Compound, Symmetry, System, experimental value, Functional, Remark, Result
In2GaAlN4 (indium gallium aluminum nitride), P3m1, "(11-20) slab, 8.4 Å thick layer", -, GGA-PBE, -, calculated energy band gap 0.79 eV
TaWS4 (tantalum tungsten sulfide), -, freestanding sheet, -, GGA-PBEsol, -, lattice parameter a 3.232 angstrom; b 5.612 angstrom; thickness between the outermost atoms 3.121 angstrom
gamma-CuTi-type ZrAg, -, -, -, r²SCAN+SOC, -, average DOS within approximately ±0.4 eV of the Fermi level 0.524 states/eV per atom
beta-tungsten diphosphide, -, "(010) slab, 11.1 Å thick layer", -, BLYP, -, surface energy σ 0.96 J m⁻²
In5AlSb6 (indium aluminum antimonide), Pmm2, "neutral In antisite on the Sb site (site 3 of 4), 24 atoms per supercell", -, r²SCAN+rVV10, "doubtful: the moment doesn't fit the electron count, so bands are partly filled on this k-mesh", total spin magnetic moment of the cell 0.555 μ_B; largest atomic spin magnetic moment 0.046 μ_B
Si3CO8, C2, "In dopant on a Si site (site 2 of 2), substituted fraction x = 1/12", -, PBE+D3(BJ), doubtful: it includes the strain energy of another functional's geometry, substitution energy 6.17 eV
Bi2OSe2, -, "neutral missing Se atom (4-fold site) in a sheet, 20 atoms per supercell", -, GGA-PBE, doubtful, ionisation energy 4.95 eV
PbGe4C5, R3m, -, -, GFN1-xTB (tight binding), -, direction-averaged hole mass mh (harmonic mean) 0.770 m0
KPd2O3, R-3m, "Na substituting for K, 1 in 8", -, r²SCAN, -, lattice parameter a 6.121 angstrom; cell parameter along the c axis 18.20 angstrom; mean distance between the dopant and its 6 nearest neighbours 2.635 angstrom; volumetric strain based on volume per atom -1.182 %
NbAs, I41md, "(110) surface, 8.5 Å film", -, TPSS, doubtful: it includes the strain energy of another functional's geometry, surface energy σ 1.95 J m⁻²
CoNiSi4 (cobalt nickel silicide), R-3m, -, -, GGA-PBEsol, -, average DOS within approximately ±0.2 eV of the Fermi level 0.178 states/eV per atom
In3GaTe4, Pm, "sheet, 2 layers", -, PBEsol+D3(BJ), -, calculated energy band gap 0.84 eV
ZrTa5C6 (zirconium tantalum carbide), P-3m1, -, -, optB88-vdW, -, average DOS within approximately ±0.4 eV of the Fermi level 0.304 states/eV per atom
Al-Cu compound AlCu, R-3m, "(11-20) slab, 4.1 Å thick layer", -, GGA-PBEsol, -, work function 4.58 eV
ZrSSe, P3m1, "sheet, 2 layers", -, rev-vdW-DF2, -, electron effective mass 0.42 m0
InGaAlAs3 (indium gallium aluminum arsenide), P3m1, "Si dopant on an Al site, dopant: Si, 11.1%", -, r²SCAN, -, lattice parameter a 4.118 angstrom; cell parameter along the c axis 10.10 angstrom; mean distance between the dopant and its 4 nearest neighbours 2.442 angstrom; volumetric strain based on volume per atom 0.305 %
Hf2ZrW3N6 (hafnium zirconium tungsten nitride), P3, -, -, PET-MAD-S 1.6 (machine-learned potential), -, enthalpy of formation -1.07 eV/atom
ZrCu5, F-43m, "neutral Zr vacancy, 24-atom cell, Zr-rich", -, PET-OMAD-S (machine-learned potential), -, formation energy E_f 3.47 eV
CdHgSe2 (cadmium mercury selenide), P3m1, "(11-20) slab, 6.5 Å thick layer", -, GGA-PBEsol, -, electron affinity 4.30 eV
zirconia, P4_2/nmc, "(100) slab, 9.0 Å thick layer", "bulk ZrO2 (tetragonal, P42/nmc): band gap 5.8 eV", HSE06@PBE, -, calculated energy band gap 4.88 eV
H2NiO2, P-3m1, "Fe dopant on a Ni site, substituted fraction x = 1/9", -, LDA+U, -, total spin magnetic moment of the cell 20 μ_B; largest atomic spin magnetic moment 3.659 μ_B
germanium-I, -, -, -, SCAN, doubtful, average DOS within approximately ±0.4 eV of the Fermi level 0.040 states/eV per atom
cubic aluminum arsenide, -, "(110) slab, 16.2 Å thick layer", -, GGA-PBE, -, surface energy σ 0.71 J m⁻²
Mg-Zn compound MgZn, Pmma, -, "band gap 0 eV (oP4 (AuCd type), a metal, no gap)", RPBE, -, calculated energy band gap 0.00 eV
TiWN2, P-6m2, -, -, r²SCAN+SOC, -, average DOS within approximately ±0.4 eV of the Fermi level 0.203 states/eV per atom
Bi2Sb2Se3Te3, P1, -, -, HSE06, -, calculated largest eigenvalue gap in the neighborhood of the Fermi level 0.445 eV; calculated HOMO-LUMO gap 0.445 eV
Li2Be2GeS, P4mm, "neutral Be antisite on the Ge site, 24-atom host supercell, chemical potentials taken from the elemental phases", -, GGA-PBE, -, formation energy E_f 1.87 eV
alumina, R-3, "Si dopant on an Al site (site 2 of 3), substituted fraction x = 1/16", -, PET-OMat-S (machine-learned potential), -, substitution energy 3.17 eV
InGaAl2O6 (indium gallium aluminum oxide), Cm, "neutral In antisite on the Al site (6-fold site), 30-atom host supercell, chemical potentials taken from the elemental phases", -, GGA-PBE, -, formation energy E_f 3.30 eV
HfZrC2, R-3m, "P substituting for C, 1 in 14", -, GGA-PBEsol, -, average DOS within approximately ±0.4 eV of the Fermi level 0.164 states/eV per atom
PdSeS, Pca21, "(010) surface, 11.7 Å film", -, GGA-PBEsol, -, average distance from each atom to its closest neighbor 2.267 angstrom; distance between the top and bottom atomic planes of the slab 10.31 angstrom; minimum distance between any two atoms 2.232 angstrom
indium monosulfide, -, freestanding sheet, -, GGA-PBEsol, -, ionisation energy 6.36 eV